Computed values

Q: What does a mean-field microkinetic model on RPBE//rev-vdW-DF2 (worse than guessing on published processes) give for Pt(111) surface under thermal ALD of Pt with Pt(CH$_{2}$CHCH$_{2}$)$_{2}$, O$_{2}$ and H$_{2}$ supplied in turn (doses: 10 Pa for 2 s then 100 Pa for 10 s then 100 Pa for 10 s, with 5 s purges) (remark: this model missed its lab check; the precursor already loosens a ligand as it lands; the model has no sink for the precursor's carbon, so any that stays limits growth; no sign that the precursor is stable)?
A: The ALD window upper limit (scan range 50–400 °C) is 50 °C.

Task: estimate the result of a mean-field microkinetic model on r2SCAN+rVV10//rev-vdW-DF2 (worse than guessing on published processes) for CoSi$_{2}$-on-CoSi$_{2}$(110) thermal ALD (Co/Si-terminated starting surface, Co$_{2}$(CO)$_{8}$ pulse then SiH$_{2}$Cl$_{2}$ pulse) (doses: 10 Pa for 2 s then 100 Pa for 10 s, with 5 s purges) (remark: this model missed its lab check; growth from the precursor alone may be false; the model has no sink for the precursor's carbon, so any that stays limits growth; no sign that the precursor is stable; some by-products' volatility is assumed; saturation is unsure, as dense layers rebuild the surface; a dose's limit may be the assumed depth at some temperatures; near this end, the outcome rests on a by-product's vapour pressure, which is very unsure; near this end, growth that counts as self-limited may still rise with the dose).
Answer: ALD window upper limit (scan range 50–400 °C) 275 °C

Task: estimate the result of a mean-field microkinetic model on optB88-vdW//rev-vdW-DF2 (worse than guessing on published processes) for the Rh(EtCp)(chd)/purge/O$_{3}$/purge/H$_{2}$/purge sequence for thermal ALD of Rh on Rh(211) (doses: 10 Pa for 2 s then 100 Pa for 10 s then 100 Pa for 10 s, with 5 s purges, chd: 1,3-cyclohexadiene) (remark: this model missed its lab check; every site acts as a step edge in the model; the precursor already loosens a ligand as it lands; the model has no sink for the precursor's carbon, so any that stays limits growth; no sign that the precursor is stable; saturation is unsure, as dense layers rebuild the surface).
Answer: ALD window upper limit (scan range 50–400 °C) 400 °C

Task: estimate the result of a mean-field microkinetic model on rev-vdW-DF2 (worse than guessing on published processes) for thermal ALD of Cu on Cu(111) from Cu(P(CH3)3)Cp, then O2, then NH3 (doses: 10 Pa for 2 s then 100 Pa for 10 s then 100 Pa for 10 s, with 5 s purges) (remark: this model missed its lab check; the precursor already loosens a ligand as it lands; the model has no sink for the precursor's carbon, so any that stays limits growth; no sign that the precursor is stable; saturation is unsure, as dense layers rebuild the surface; the precursor may go on decomposing, so the real window may end far lower; the film may be impure).
Answer: ALD window upper limit (scan range 50–400 °C) 400 °C

Q: What does a mean-field microkinetic model on rev-vdW-DF2 (worse than guessing on published processes) give for thermal ALD of Co on Co(0001) from Co(acac)2, then O2, then CH3OH (doses: 10 Pa for 2 s then 100 Pa for 10 s then 100 Pa for 10 s, with 5 s purges, acac: acetylacetonate) (remark: this model missed its lab check; may miss an oxide, with no Hubbard U; the model has no sink for the precursor's carbon, so any that stays limits growth; no sign that the precursor is stable; saturation is unsure, as dense layers rebuild the surface; rests on which adsorbates are assumed to crowd each other; the precursor may go on decomposing, so the real window may end far lower; the film may be impure)?
A: The ALD window upper limit (scan range 50–400 °C) is 400 °C.

Task: estimate the result of a mean-field microkinetic model on rev-vdW-DF2 (worse than guessing on published processes) for the three-step RuH$_{2}$(PF$_{3}$)$_{4}$/SiHCl$_{3}$/H$_{2}$ thermal ALD process for RuSi on Ru/Si-terminated RuSi(110) (CsCl structure) (doses: 10 Pa for 2 s then 100 Pa for 10 s then 100 Pa for 10 s, with 5 s purges) (remark: this model missed its lab check; growth from the precursor alone may be false; the precursor may go on decomposing, so the real window may end far lower; the film may be impure; near this end, the deposit may be partly another silicide or the metal; near this end, more of the metal goes into another compound than into the film).
Answer: ALD window upper limit (scan range 50–400 °C) 125 °C

Task: estimate the result of a mean-field microkinetic model on rev-vdW-DF2 (worse than guessing on published processes) for the Mo(EtBz)2/O$_{2}$ thermal ALD process for Mo on Mo(111) (doses: 10 Pa for 2 s then 100 Pa for 10 s, with 5 s purges, PhEt: ethylbenzene) (remark: this model missed its lab check; the growth of metal is probably false, as such processes give oxides; the precursor already loosens a ligand as it lands; the model has no sink for the precursor's carbon, so any that stays limits growth; no sign that the precursor is stable; saturation is unsure, as dense layers rebuild the surface; rests on which adsorbates are assumed to crowd each other; the precursor may go on decomposing, so the real window may end far lower; the film may be impure; near this end, growth that counts as self-limited may still rise with the dose).
Answer: ALD window upper limit (scan range 50–400 °C) 400 °C